Simulation summary

* Li2CdSn (F-43m): MS0 electronic DOS in a window of about ±0.2 eV centered on the Fermi energy 0.103 states/eV per atom
* Cr5PtPdNi3 (No. 38): PBEsol (remark: doubtful) electronic DOS in a window of about ±0.2 eV centered on the Fermi energy 1.113 states/eV per atom, spin polarization near EF 25.29 %, largest on-site spin moment 2.236 Bohr magnetons
* Ti3NP (I4/mcm): mBEEF electronic DOS in a window of about ±0.2 eV centered on the Fermi energy 0.550 states/eV per atom
* Zr4MoN4 (I4/m), +1.5% biaxial strain in the (001) plane, other dimensions held: revTPSS electronic DOS in a window of about ±0.2 eV centered on the Fermi energy 0.277 states/eV per atom
* TiWN (P4/nmm): HSE06 electronic DOS in a window of about ±0.2 eV centered on the Fermi energy 0.480 states/eV per atom, GH 144.5 GPa, VRH-averaged elastic modulus E 371.4 GPa, stiffness matrix element C11 474.9 GPa, stiffness matrix element C12 110.6 GPa, stiffness matrix element C13 227.3 GPa
* MoCl3 (molybdenum trichloride) (No. 221), pressurized to 1.5 GPa: WC electronic DOS in a window of about ±0.2 eV centered on the Fermi energy 1.175 states/eV per atom, ⟨vF⟩ 3.953 10⁵ m/s
* NiCu2Sn4 (No. 166), (0001)-plane biaxial strain: -4.5%: r2SCAN electronic DOS in a window of about ±0.2 eV centered on the Fermi energy 0.387 states/eV per atom, energy difference ΔE with respect to the unstrained lattice 42.02 meV/atom, mean biaxial stress (tension positive) -7.595 GPa
* rock-salt NbC (Fm-3m), +1.6% biaxial strain in the (110) plane: WC electronic DOS in a window of about ±0.2 eV centered on the Fermi energy 0.380 states/eV per atom, ⟨vF⟩ 7.783 10⁵ m/s